DFT results

| crystal | symmetry | case | method | remark | result |
|---|---|---|---|---|---|
| orthorhombic Al₂AgAu₆ | Fmmm, #69 | - | PET-OMat-S (machine-learned potential) | - | E_f -0.23 eV/atom |
| trigonal Al₂Mn₂Si | P3̄m1, #164 | - | MACE-MPA-0 (machine-learned potential) | - | G_Hill 56.65 GPa; VRH Young's modulus 145.6 GPa; c11 188.0 GPa; c12 104.2 GPa; c13 47.63 GPa; c33 239.7 GPa |
| monoclinic Zn₂Pd₄Sc₃ | C2/m, #12 | - | r2SCAN+rVV10 | - | E_f -0.78 eV/atom |
| Nb4W3Mo2 | P-3m1 | - | MACE-MPA-0 (machine-learned potential) | without LO-TO splitting | ω_max(Γ) 237 cm^-1 |
| orthorhombic Sc₄TeS₂ | Cmcm, #63 | +1.5% biaxial strain parallel to (010), zero out-of-plane strain | r2SCAN | - | density of states N(E) averaged over approximately EF ± 0.4 eV 0.597 states/eV per atom; energy difference ΔE with respect to the unstrained lattice 5.271 meV atom⁻¹; average in-plane stress (tensile positive) 2.789 GPa |
| trigonal Zn₂TlRbP₂ | P3̄m1, #164 | - | HSE06 | - | calculated minimum direct energy gap 1.660 eV |
| monoclinic Sn₂BaRb₂Se₄ | C2/m, #12 | - | HSE06 | - | E_f -1.15 eV/atom |
| tetragonal AuCs₅O₂Te | P4/mmm, #123 | uniaxially strained by +1.5% along [001] | revTPSS | doubtful | me* 0.59 mₑ |